Relaxed structures from a DFT study of C on O's site in HfO2 (Pca21); at a 4-fold site of O

They can include metastable forms, forms that only their symmetry keeps from distorting, and reference structures, such as a clean host or a free molecule. Many lattices were held, and may come from another functional. Learned potentials proposed many of the starting structures, and made any amorphous part.

A supercell with the defect (1 C, 32 Hf and 63 O atoms, charge -2), relaxed in r2SCAN:
96
Lattice="10.4922 0 0 0 5.0301 10.1176 5.2461 -10.0602 0" pbc="T T T"
O 6.636 -0.186 1.235
O 11.883 -5.232 1.259
O 4.02 -4.852 1.272
O 9.257 -4.819 1.266
O 1.399 -0.218 1.273
O 4.018 0.19 1.253
O 9.272 0.21 1.268
O 6.652 -5.233 1.365
O 5.928 -7.909 1.843
O 11.181 -7.894 1.808
O 13.811 -7.188 1.838
O 11.191 -2.878 1.836
O 3.321 -2.175 1.816
O 8.565 -2.145 1.83
O 8.564 -7.196 1.877
O 5.969 -2.857 1.853
Hf 5.077 -6.191 2.546
Hf 10.296 -6.201 2.524
Hf 12.943 -3.877 2.529
Hf 5.073 -1.179 2.51
Hf 10.326 -1.171 2.519
Hf 2.444 1.175 2.525
Hf 7.693 1.169 2.507
Hf 7.694 -3.847 2.551
O 6.473 -0.197 3.742
O 6.458 -5.222 3.843
O 11.703 -5.224 3.789
O 3.836 -4.843 3.808
O 9.087 -4.83 3.805
O 1.217 -0.196 3.798
O 3.845 0.193 3.781
O 9.093 0.204 3.784
O 12.422 -7.897 4.314
O 12.423 -2.866 4.342
O 4.558 -2.158 4.346
O 9.805 -2.165 4.335
O 9.794 -7.18 4.355
O 15.05 -7.193 4.368
O 7.178 -2.871 4.377
O 1.927 2.154 4.367
Hf 8.05 -1.164 5.046
Hf 5.424 1.167 5.032
Hf 8.041 -6.2 5.072
Hf 13.29 -6.228 5.091
Hf 10.668 -3.862 5.06
Hf 5.42 -3.848 5.092
Hf 2.805 -1.175 5.065
Hf 10.661 1.163 5.066
O 6.632 -0.188 6.222
O 6.657 -5.227 6.345
O 11.912 -5.199 6.313
O 9.285 -4.847 6.326
O 14.528 -4.826 6.329
O 11.893 -0.196 6.318
O 4.017 0.231 6.314
O 9.271 0.168 6.307
O 3.287 -2.167 6.848
O 5.965 2.202 6.796
O 5.948 -2.878 6.906
O 11.181 -2.865 6.872
O 8.572 -2.176 6.855
O 0.695 2.147 6.89
O 3.31 2.871 6.885
O 8.579 2.887 6.888
Hf 10.332 -6.223 7.592
Hf 15.551 -6.219 7.594
Hf 7.693 -3.848 7.612
Hf 12.949 -3.842 7.585
Hf 10.319 -1.163 7.587
Hf 5.121 -1.12 7.617
Hf 7.638 1.089 7.636
Hf 2.461 1.157 7.586
O 11.694 -5.192 8.833
O 9.091 -4.844 8.848
O 14.33 -4.84 8.844
O 11.732 -0.217 8.848
O 9.193 0.258 8.843
O 6.469 -5.25 8.857
C 6.509 -0.221 8.866
O 3.794 0.174 8.858
O 12.396 -2.869 9.41
O 4.497 -2.224 9.408
O 9.774 -2.162 9.373
O 1.921 2.151 9.411
O 7.144 2.269 9.378
O 4.529 2.852 9.373
O 9.815 2.894 9.446
O 7.205 -2.949 9.483
Hf 5.43 -3.863 10.114
Hf 10.641 -3.848 10.096
Hf 13.294 -1.182 10.116
Hf 8.001 -1.116 10.08
Hf 5.458 1.117 10.096
Hf 10.671 1.162 10.107
Hf 2.803 3.847 10.104
Hf 8.041 3.877 10.11

A supercell with the defect (1 C, 32 Hf and 63 O atoms, charge -2), relaxed in HSE06:
96
Lattice="10.4922 0 0 0 5.0301 10.1176 5.2461 -10.0602 0" pbc="T T T"
Hf 5.429 -8.888 0.005
Hf 13.293 -6.216 0.005
Hf 8.041 -1.158 0.001
O 6.65 -0.173 1.238
O 11.895 -5.22 1.261
O 4.031 -4.862 1.274
O 9.267 -4.829 1.269
O 1.411 -0.207 1.278
O 4.03 0.179 1.256
O 9.284 0.199 1.273
O 6.662 -5.223 1.372
O 5.936 -7.898 1.832
O 11.19 -7.882 1.795
O 13.82 -7.2 1.825
O 11.198 -2.867 1.822
O 5.978 -2.845 1.842
O 3.329 -2.185 1.805
O 8.574 -2.156 1.819
O 8.572 -7.207 1.866
Hf 10.294 -6.207 2.53
Hf 12.941 -3.874 2.535
Hf 5.073 -1.182 2.518
Hf 10.327 -1.175 2.527
Hf 2.444 1.18 2.533
Hf 7.693 1.173 2.515
Hf 5.078 -6.193 2.552
Hf 7.693 -3.842 2.559
O 6.458 -0.184 3.745
O 6.445 -5.211 3.848
O 11.688 -5.212 3.789
O 3.822 -4.855 3.809
O 9.073 -4.841 3.808
O 1.203 -0.185 3.802
O 3.831 0.183 3.786
O 9.079 0.191 3.788
O 12.413 -7.885 4.304
O 9.786 -7.191 4.344
O 12.413 -2.855 4.329
O 4.55 -2.169 4.334
O 9.796 -2.177 4.324
O 15.042 -7.205 4.355
O 7.17 -2.859 4.367
O 1.919 2.165 4.357
Hf 5.424 1.17 5.042
Hf 8.041 -6.203 5.08
Hf 13.293 -6.233 5.098
Hf 10.668 -3.861 5.066
Hf 5.42 -3.844 5.101
Hf 2.805 -1.181 5.072
Hf 8.051 -1.168 5.056
Hf 10.661 1.167 5.073
O 6.647 -0.174 6.224
O 6.671 -5.215 6.35
O 11.926 -5.189 6.313
O 9.299 -4.858 6.329
O 14.543 -4.837 6.332
O 11.908 -0.185 6.322
O 4.03 0.218 6.319
O 9.287 0.154 6.31
O 3.295 -2.183 6.831
O 8.58 -2.185 6.848
O 5.972 2.212 6.79
O 5.957 -2.866 6.895
O 11.189 -2.855 6.86
O 0.705 2.157 6.878
O 3.319 2.86 6.873
O 8.591 2.878 6.874
Hf 10.331 -6.227 7.601
Hf 15.551 -6.224 7.602
Hf 7.692 -3.843 7.622
Hf 12.949 -3.84 7.591
Hf 10.322 -1.168 7.595
Hf 5.123 -1.122 7.63
Hf 7.637 1.091 7.649
Hf 2.463 1.16 7.592
O 11.679 -5.181 8.835
O 14.316 -4.851 8.848
O 9.186 0.249 8.848
O 6.455 -5.238 8.862
O 9.077 -4.855 8.852
C 6.504 -0.213 8.872
O 11.722 -0.207 8.851
O 3.785 0.163 8.86
O 12.386 -2.857 9.397
O 4.489 -2.234 9.395
O 9.764 -2.172 9.363
O 1.912 2.161 9.399
O 7.136 2.281 9.368
O 4.519 2.842 9.363
O 9.806 2.883 9.434
O 7.195 -2.939 9.472
Hf 10.641 -3.844 10.103
Hf 7.997 -1.115 10.083
Hf 5.459 1.121 10.102
Hf 10.67 1.163 10.112
Hf 2.801 3.843 10.112

A supercell with the defect (1 C, 32 Hf and 63 O atoms, charge -2), relaxed in PBEsol:
96
Lattice="10.4922 0 0 0 5.0301 10.1176 5.2461 -10.0602 0" pbc="T T T"
O 6.634 -0.188 1.239
O 11.882 -5.233 1.264
O 4.018 -4.849 1.277
O 9.256 -4.817 1.271
O 1.398 -0.219 1.277
O 4.016 0.193 1.258
O 9.27 0.212 1.273
O 6.65 -5.235 1.365
O 5.928 -7.911 1.842
O 11.182 -7.895 1.805
O 13.812 -7.187 1.836
O 5.969 -2.859 1.848
O 11.191 -2.879 1.834
O 3.321 -2.173 1.814
O 8.565 -2.145 1.826
O 8.564 -7.194 1.875
Hf 5.076 -6.191 2.544
Hf 10.296 -6.201 2.524
Hf 12.942 -3.878 2.528
Hf 7.693 -3.848 2.548
Hf 5.071 -1.179 2.508
Hf 10.324 -1.17 2.516
Hf 2.442 1.174 2.523
Hf 7.692 1.167 2.503
O 6.475 -0.2 3.746
O 6.46 -5.224 3.845
O 11.705 -5.227 3.795
O 3.837 -4.842 3.813
O 9.088 -4.829 3.81
O 1.218 -0.198 3.803
O 3.846 0.195 3.785
O 9.094 0.206 3.788
O 12.422 -7.899 4.311
O 12.422 -2.868 4.341
O 4.557 -2.157 4.343
O 9.804 -2.164 4.332
O 9.794 -7.179 4.353
O 15.05 -7.191 4.367
O 7.177 -2.873 4.374
O 1.927 2.153 4.366
Hf 8.051 -1.164 5.044
Hf 5.425 1.166 5.028
Hf 8.042 -6.199 5.07
Hf 13.291 -6.229 5.091
Hf 10.669 -3.863 5.059
Hf 5.42 -3.849 5.09
Hf 2.806 -1.174 5.063
Hf 10.662 1.163 5.064
O 6.629 -0.191 6.226
O 6.655 -5.227 6.35
O 11.909 -5.2 6.318
O 9.283 -4.845 6.332
O 14.526 -4.825 6.334
O 11.892 -0.197 6.323
O 4.016 0.233 6.318
O 9.268 0.17 6.312
O 3.289 -2.163 6.848
O 5.966 2.199 6.792
O 5.948 -2.878 6.903
O 11.183 -2.865 6.869
O 8.574 -2.175 6.85
O 0.696 2.146 6.887
O 3.311 2.873 6.883
O 8.578 2.887 6.889
Hf 10.332 -6.224 7.59
Hf 15.549 -6.219 7.592
Hf 7.692 -3.847 7.611
Hf 12.948 -3.843 7.583
Hf 10.317 -1.162 7.585
Hf 5.119 -1.118 7.613
Hf 7.635 1.085 7.634
Hf 2.461 1.157 7.584
O 11.696 -5.194 8.837
O 14.332 -4.837 8.849
O 9.192 0.259 8.848
O 6.471 -5.25 8.861
O 9.092 -4.842 8.853
C 6.512 -0.226 8.869
O 11.734 -0.219 8.853
O 3.799 0.178 8.863
O 12.396 -2.87 9.409
O 4.499 -2.22 9.406
O 9.773 -2.162 9.369
O 1.92 2.15 9.408
O 7.138 2.268 9.371
O 4.528 2.853 9.372
O 9.814 2.894 9.444
O 7.205 -2.948 9.481
Hf 5.431 -3.863 10.112
Hf 10.642 -3.849 10.094
Hf 13.296 -1.182 10.115
Hf 8.007 -1.115 10.079
Hf 5.46 1.116 10.094
Hf 10.675 1.161 10.106
Hf 2.805 3.848 10.102
Hf 8.041 3.876 10.107

A supercell with the defect (1 C, 32 Hf and 63 O atoms, charge -2), relaxed in RPBE:
96
Lattice="10.4922 0 0 0 5.0301 10.1176 5.2461 -10.0602 0" pbc="T T T"
O 6.618 -0.204 1.229
O 4.001 0.207 1.246
O 6.636 -5.249 1.35
O 11.867 -5.247 1.255
O 4.005 -4.835 1.265
O 9.241 -4.802 1.259
O 1.384 -0.234 1.264
O 9.255 0.227 1.26
O 11.164 -7.913 1.827
O 3.305 -2.156 1.833
O 8.548 -2.126 1.848
O 5.912 -7.93 1.863
O 8.548 -7.175 1.898
O 13.794 -7.168 1.858
O 5.95 -2.88 1.87
O 11.175 -2.898 1.858
Hf 5.074 -6.191 2.536
Hf 10.297 -6.196 2.515
Hf 7.693 -3.851 2.538
Hf 12.944 -3.88 2.52
Hf 5.072 -1.178 2.499
Hf 10.325 -1.168 2.508
Hf 2.443 1.171 2.513
Hf 7.691 1.166 2.494
O 6.493 -0.216 3.736
O 6.476 -5.239 3.831
O 11.723 -5.243 3.786
O 3.854 -4.826 3.803
O 9.105 -4.813 3.797
O 1.236 -0.214 3.791
O 3.862 0.208 3.773
O 9.111 0.221 3.775
O 7.193 2.143 4.331
O 9.811 -7.161 4.373
O 15.066 -7.172 4.389
O 7.195 -2.892 4.394
O 12.44 -2.886 4.364
O 4.574 -2.139 4.364
O 9.822 -2.144 4.354
O 1.944 2.134 4.387
Hf 8.051 -1.161 5.032
Hf 5.425 1.164 5.019
Hf 8.042 -6.198 5.06
Hf 13.289 -6.225 5.082
Hf 5.42 -3.853 5.078
Hf 10.669 -3.864 5.051
Hf 2.808 -1.171 5.057
Hf 10.662 1.16 5.055
O 6.612 -0.211 6.216
O 6.637 -5.244 6.336
O 11.891 -5.215 6.309
O 9.264 -4.828 6.32
O 14.508 -4.81 6.321
O 11.875 -0.211 6.312
O 4.001 0.249 6.305
O 9.25 0.187 6.3
O 5.95 2.183 6.809
O 5.929 -2.898 6.923
O 11.166 -2.882 6.89
O 8.558 -2.158 6.869
O 3.273 -2.142 6.874
O 11.17 2.128 6.908
O 3.293 2.892 6.904
O 8.558 2.905 6.911
Hf 10.331 -6.22 7.581
Hf 15.549 -6.216 7.583
Hf 7.691 -3.85 7.598
Hf 12.948 -3.843 7.574
Hf 10.315 -1.159 7.576
Hf 5.124 -1.116 7.604
Hf 7.636 1.083 7.624
Hf 2.459 1.155 7.576
O 6.488 -5.264 8.847
O 11.713 -5.21 8.828
O 9.109 -4.827 8.839
O 14.349 -4.821 8.837
O 11.746 -0.232 8.842
O 9.203 0.274 8.834
C 6.519 -0.235 8.855
O 3.812 0.193 8.852
O 12.414 -2.889 9.432
O 4.515 -2.202 9.432
O 9.791 -2.142 9.391
O 1.937 2.134 9.43
O 7.159 2.246 9.397
O 4.547 2.869 9.39
O 7.223 -2.963 9.501
O 9.831 2.914 9.467
Hf 5.432 -3.867 10.103
Hf 10.643 -3.85 10.086
Hf 13.296 -1.178 10.106
Hf 8.003 -1.115 10.069
Hf 5.462 1.109 10.082
Hf 10.674 1.162 10.1
Hf 2.807 3.851 10.092
Hf 8.041 3.881 10.097
